crystal & case & functional & remark & result \\
\hline
amorphous ternary oxide containing gallium and zinc in a mole ratio of 5 to 1 & Ga atom (bonded to 5 O; 2.08 Å from the defect) at an O vacancy holding one H (charge -1; as H on metal; the missing O was bonded to 2 Ga and 2 Zn; nearest metals Ga at 1.4 Å, Ga at 1.7 Å, Ga at 2.1 Å, Ga at 3.0 Å and Ga at 3.6 Å) & LAK on r2SCAN geometries & such values missed their lab check; a learned potential made the glass; metals trap two of the electrons, and in HSE06 such forms are almost never as stable as charge +1 & quadrupole coupling C_Q of ⁷¹Ga -19.3 MHz \\
amorphous oxide with a metal composition of In:Ga:Zn = 2:3:1 & Ga atom (bonded to 4 O; 3.02 Å from the defect) at an O vacancy (charge +2; the missing O was bonded to 1 In, 2 Ga and 1 Zn; nearest metals Ga at 1.9 Å, Ga at 2.2 Å, Zn at 2.3 Å, In at 2.7 Å and Ga at 3.0 Å) & LAK on r2SCAN geometries & such values missed their lab check; a learned potential made the glass; the sign means little, as η is near 1 & quadrupole coupling C_Q of ⁷¹Ga 15.2 MHz \\
amorphous oxide with a metal composition of In:Ga:Zn = 1:4:1 & Ga atom (bonded to 4 O; 3.87 Å from the defect) at an O vacancy holding one H (charge +1; as H on metal; the missing O was bonded to 1 In and 2 Ga; nearest metals Zn at 2.0 Å, In at 2.3 Å, Ga at 2.7 Å, Ga at 3.1 Å and Ga at 3.4 Å) & LAK on r2SCAN geometries & such values missed their lab check; a learned potential made the glass; includes a lasting rearrangement of the glass & quadrupole coupling C_Q of ⁷¹Ga 17.7 MHz \\
amorphous oxide with a metal composition of In:Ga:Zn = 2:2:1 & Ga atom (bonded to 4 O; 2.95 Å from the defect) at interstitial H (charge -1; as a hydroxyl; nearest metals Zn at 2.5 Å, Ga at 2.5 Å, In at 2.8 Å, Zn at 2.8 Å and In at 3.0 Å) & r2SCAN & such values missed their lab check; a learned potential made the glass; metals trap two of the electrons, and in HSE06 such forms are almost never as stable as charge +1 & quadrupole coupling C_Q of ⁷¹Ga -10.5 MHz; field-gradient asymmetry η 0.73 \\
amorphous oxide with a metal composition of In:Ga:Zn = 1:2:1 & Ga atom (bonded to 4 O at 1.82 to 1.88 Å), defect-free, quenched sample 2 & r2SCAN & such values missed their lab check; a learned potential made the glass & quadrupole coupling C_Q of ⁷¹Ga 10.7 MHz; field-gradient asymmetry η 0.57 \\
amorphous InGaZnO4 & Ga atom (with a share of the trapped electrons; neighbours O at 1.90, 1.90 and 1.91 Å; nearest metal Zn at 2.49 Å; 1.42 Å from the defect) at an O vacancy (charge 0; the missing O was bonded to 2 Ga and 2 Zn; nearest metals Ga at 1.4 Å, Zn at 1.6 Å, Zn at 2.3 Å, Ga at 2.4 Å and Zn at 3.5 Å) & LAK on r2SCAN geometries & such values missed their lab check; a learned potential made the glass & quadrupole coupling C_Q of ⁷¹Ga -16.8 MHz; field-gradient asymmetry η 0.74 \\
amorphous In-Ga-Zn oxide (In:Ga:Zn = 2:1:1) & Ga atom (bonded to 4 O; 3.86 Å from the defect) at an O vacancy holding one H (charge -1; as H on metal; the missing O was bonded to 2 In and 1 Ga; nearest metals In at 1.9 Å, Ga at 2.1 Å, In at 2.3 Å, Zn at 2.7 Å and Zn at 3.2 Å) & LAK on r2SCAN geometries & such values missed their lab check; a learned potential made the glass; it may ionize in a larger cell; metals trap two of the electrons, and in HSE06 such forms are almost never as stable as charge +1 & quadrupole coupling C_Q of ⁷¹Ga 18.9 MHz \\
amorphous oxide with a metal composition of In:Ga:Zn = 4:2:3 & Ga atom (bonded to 4 O; 2.62 Å from the defect) at an O vacancy (charge 0; the missing O was bonded to 2 In, 1 Ga and 1 Zn; nearest metals In at 1.7 Å, Zn at 1.9 Å, In at 2.5 Å, Ga at 2.6 Å and Zn at 3.5 Å) & HSE06 on r2SCAN geometries & such values missed their lab check; a learned potential made the glass; it may ionize in a larger cell; the sign means little, as η is near 1 & quadrupole coupling C_Q of ⁷¹Ga 27.9 MHz \\
amorphous In-Ga-Zn oxide (In:Ga:Zn = 1:1:2) & Ga atom (bonded to 5 O; to 4 O without the defect; 2.71 Å from the defect) at interstitial H (charge -1; as a hydroxyl; nearest metals Zn at 2.5 Å, Zn at 2.5 Å, Zn at 2.6 Å, Ga at 2.7 Å and In at 2.8 Å) & HSE06 on r2SCAN geometries & such values missed their lab check; a learned potential made the glass; metals trap two of the electrons, and in HSE06 such forms are almost never as stable as charge +1; includes a lasting rearrangement of the glass & quadrupole coupling C_Q of ⁷¹Ga -11.2 MHz \\
amorphous ternary oxide containing indium and gallium in a mole ratio of 1 to 5 & Ga atom (neighbours O at 1.83, 1.84, 1.88 and 1.91 Å; nearest metal Ga at 2.83 Å; 2.77 Å from the defect) at interstitial H (charge +1; as a hydroxyl; nearest metals Ga at 2.4 Å, Ga at 2.5 Å, In at 2.5 Å, Ga at 2.8 Å and Ga at 2.9 Å) & LAK on r2SCAN geometries & such values missed their lab check; a learned potential made the glass; the sign means little, as η is near 1 & quadrupole coupling C_Q of ⁷¹Ga 21.4 MHz; field-gradient asymmetry η 0.91 \\
amorphous oxide with a metal composition of In:Ga:Zn = 1:3:2 & Ga atom (bonded to 4 O; 2.55 Å from the defect) at an O vacancy holding two H (charge 0; as two H on metals; the missing O was bonded to 2 Ga and 1 Zn; nearest metals Ga at 1.9 Å, Ga at 2.0 Å, Zn at 2.2 Å, Ga at 3.1 Å and Ga at 3.2 Å) & r2SCAN & such values missed their lab check; a learned potential made the glass; the sign means little, as η is near 1 & quadrupole coupling C_Q of ⁷¹Ga -8.7 MHz; field-gradient asymmetry η 1 \\
amorphous In-Ga-Zn oxide (In:Ga:Zn = 1:1:4) & Ga atom (bonded to 4 O; 3.83 Å from the defect) at an O vacancy holding one H (charge -1; as H on metal; the missing O was bonded to 4 Zn; nearest metals Zn at 1.5 Å, Zn at 1.7 Å, In at 2.1 Å, Zn at 2.7 Å and Zn at 3.3 Å) & HSE06 on r2SCAN geometries & such values missed their lab check; a learned potential made the glass; it may ionize in a larger cell; metals trap two of the electrons, and in HSE06 such forms are almost never as stable as charge +1 & quadrupole coupling C_Q of ⁷¹Ga -14.9 MHz \\
amorphous oxide with a metal composition of In:Ga:Zn = 2:1:3 & Ga atom (bonded to 4 O; 3.63 Å from the defect) at interstitial H (charge -1; as H on metal; nearest metals Zn at 1.6 Å, Zn at 1.9 Å, Zn at 2.8 Å, Zn at 3.0 Å and In at 3.1 Å) & r2SCAN & such values missed their lab check; a learned potential made the glass; the structure isn't a minimum in HSE06; usually not the lowest form at this charge & quadrupole coupling C_Q of ⁷¹Ga 16.2 MHz; field-gradient asymmetry η 0.51 \\
amorphous ternary oxide containing gallium and zinc in a mole ratio of 2 to 1 & Ga atom (bonded to 5 O; to 4 O without the defect; 3.70 Å from the defect) at an O vacancy holding one H (charge +1; as H on metal; the missing O was bonded to 3 Ga; nearest metals Ga at 1.8 Å, Ga at 2.0 Å, Ga at 2.3 Å, Ga at 3.3 Å and Zn at 3.4 Å) & r2SCAN & such values missed their lab check; a learned potential made the glass & quadrupole coupling C_Q of ⁷¹Ga -15.9 MHz; field-gradient asymmetry η 0.58 \\
am-Ga$_{2}$O$_{3}$ & Ga atom (bonded to 4 O; 3.48 Å from the defect) at interstitial H (charge -1; as H on metal; nearest metals Ga at 1.6 Å, Ga at 1.7 Å, Ga at 2.5 Å, Ga at 2.6 Å and Ga at 3.2 Å) & r2SCAN & such values missed their lab check; a learned potential made the glass; usually not the lowest form at this charge; the sign means little, as η is near 1 & quadrupole coupling C_Q of ⁷¹Ga -9.9 MHz; field-gradient asymmetry η 0.90 \\
amorphous ternary oxide containing indium and gallium in a mole ratio of 1 to 2 & Ga atom (bonded to 5 O; 3.58 Å from the defect) at interstitial H (charge +1; as a hydroxyl; nearest metals Ga at 2.4 Å, Ga at 2.5 Å, In at 2.6 Å, In at 2.9 Å and In at 3.1 Å) & LAK on r2SCAN geometries & such values missed their lab check; a learned potential made the glass & quadrupole coupling C_Q of ⁷¹Ga 24.7 MHz \\